{"compound": "orthorhombic Ag4Cu3F10", "space_group": "Immm, No. 71", "method": "r2SCAN+U", "average Bader volume per Ag atom [Å³]": 19.0, "average Bader volume per Cu atom [Å³]": 8.1, "average Bader volume per F atom [Å³]": 12.0}
{"compound": "orthorhombic La2Si2I", "space_group": "Imma, No. 74", "method": "r2SCAN+rVV10", "volume [A^3/atom]": 29}
{"compound": "CuScOTe", "space_group": "P4/nmm", "method": "DFT (r2SCAN)", "rate of change of the band gap with pressure [meV/GPa]": 30.4, "calculated dE_g/d ln V [eV]": -2.69, "calculated dE_g^dir/d ln V [eV]": -4.52, "K [GPa]": 88.6}
{"compound": "hexagonal Ca2Cu3Ga", "space_group": "P63/mmc, No. 194", "method": "DFT (r2SCAN)", "volume [A^3/atom]": 18}
{"compound": "monoclinic Na2CuBr4", "space_group": "C2/m, No. 12", "method": "hybrid DFT (HSE06)", "size of the largest magnetic moment inside any copper atomic sphere [μB]": 0.58}
{"compound": "orthorhombic Ti2TaV2B6", "space_group": "Cmmm, No. 65", "method": "DFT (r2SCAN)", "optical dielectric constant (real part, 633 nm)": 4.4, "imaginary relative permittivity (2nk) at 633 nm": 21}
{"compound": "monoclinic C10H22N4O10", "space_group": "C2, No. 5", "method": "r2SCAN+rVV10", "formation energy from the elements [eV/atom]": -0.7}
{"compound": "orthorhombic Ca2CdP2", "space_group": "Cmc21, No. 36", "method": "DFT (r2SCAN)", "Pugh ratio (K/G)": 1.56, "longitudinal wave velocity [km/s]": 5.26, "S-wave velocity V_S [km/s]": 3.10, "mean sound speed [km/s]": 3.43, "T_D [K]": 355, "minimum lattice thermal conductivity κ_min [W/(m·K)]": 0.77}
{"compound": "orthorhombic PdCuAuGa", "space_group": "Pmmm, No. 47", "method": "DFT (r2SCAN)", "elastic stiffness C44 [GPa]": 18.0, "elastic stiffness C55 [GPa]": 49.3, "elastic stiffness C66 [GPa]": 68.6}
{"compound": "orthorhombic HfAuSi", "space_group": "Cmcm, No. 63", "method": "DFT (r2SCAN)", "ρλ along the worst axis [×10⁻¹⁶ Ω m²]": 38.8}
{"compound": "cubic SrNi3Rh4O12", "space_group": "Im-3, No. 204", "method": "r2SCAN+U", "EFG asymmetry (Rh)": 0.00, "zz component of the O electric-field-gradient tensor in its principal axis system [×10²¹ V/m²]": -10.2, "EFG asymmetry (O)": 0.73, "O quadrupolar coupling magnitude [MHz]": 6.30, "frequency of the uppermost O NQR line [MHz]": 1.74}
{"compound": "tetragonal SrNiS2", "space_group": "P4/nmm, No. 129", "method": "DFT (r2SCAN)", "d ln M/d ln V": 4.18, "K [GPa]": 57.9}
{"compound": "LaAlO3", "space_group": "P-1", "method": "DFT (r2SCAN)", "electron effective mass m_e* at 14° to [110] [m_e]": 0.76, "conduction-band effective mass at 14° from the c axis [m_e]": 1.1, "electron effective mass m_e* at 23° to [1−10] [m_e]": 1.3}
{"compound": "Ca5Ni2Sb", "space_group": "I4/mcm", "method": "DFT (r2SCAN)", "unscreened Drude plasma energy [eV]": 2.14, "unscreened plasma energy (minimum over polarisation directions) [eV]": 1.34, "energy of the lowest-lying plasmon [eV]": 11.20, "fraction of incident sunlight absorbed by an opaque specimen [%]": 53, "visible light transmittance of a 10 nm film [%]": 40, "hyperbolic window width [eV]": 0.00}
{"compound": "CuInBr4", "space_group": "P-42c", "method": "hybrid DFT (HSE06)", "calculated lowest direct bandgap [eV]": 2.57, "calculated band gap in the presence of spin-orbit coupling [eV]": 2.55}
{"compound": "orthorhombic Ti3FeIr2GaAl2", "space_group": "Amm2, No. 38", "method": "DFT (r2SCAN)", "magnetization M [μB/atom]": 0.2}